[HSE06] PdCuGaO4 [Imma], neutral Cu vacancy, 28-atom cell, from the pure elements (remark: doubtful: it includes the strain energy of another functional's geometry): formation energy E_f = 1.34 eV